Calculated properties

Calculations on a surface Co atom (bonded to 7 Si, and to Si of the adsorbate; 0.4 Å below the adsorbate-free surface's top heavy atom) beside reacted SiMeCl3 (split into CH3Cl2Si (on Co and Si) and Cl (on Co and Si)) on bare CoSi2(111), ending in a Si-Co-Si trilayer (coverage 0.91 per nm²) with r2SCAN ΔSCF on r2SCAN+rVV10 geometries (remark: its lab check passed, but had no case like this; other products may be lower) yield a ΔBE(Co 2p3/2) vs. the substrate peak of 0.28 eV, an initial-state contribution to the Co 2p3/2 core-level shift relative to the substrate peak of 0.37 eV and a core-hole screening contribution to the Co 2p3/2 BE shift relative to the substrate signal of -0.09 eV.
Calculations on a surface Co atom (bonded to 9 Co, and to 2 C of the adsorbate; 0.1 Å above the adsorbate-free surface's top heavy atom) beside the adsorbed product of the step aniline → NHPh* + H* (aniline dissociates at a bond to H) on bare Co(0001) (coverage 1.19 per nm²) with PBEsol ΔSCF on r2SCAN+rVV10 geometries (remark: its lab check passed, but had no case like this; the product may have lower forms; about the mean of a spin-split line) yield a ΔBE(Co 2p3/2) vs. the substrate peak of -0.11 eV.
Calculations on a Co atom (bonded to 7 C, and to 2 Al of the surface) of intact adsorbed CoCp(CO)2 on clean (110) surface of RuAl (coverage 1.00 × 10¹⁴ cm⁻²) with r2SCAN ΔSCF on r2SCAN+rVV10 geometries (remark: not checked against measurements; less sure for a transition metal in a compound) yield a core-level Co 2p3/2 binding-energy shift (relative to Co bonded to 7 C in gaseous CoCp(CO)2, after adding the adsorbate-free surface's work function) of -2.70 eV, an initial-state part of the Co 2p3/2 shift (relative to Co bonded to 7 C in gaseous CoCp(CO)2, after adding the adsorbate-free surface's work function) of 0.46 eV and a final-state (screening) part of the Co 2p3/2 shift (relative to Co bonded to 7 C in gaseous CoCp(CO)2, after adding the adsorbate-free surface's work function) of -3.16 eV.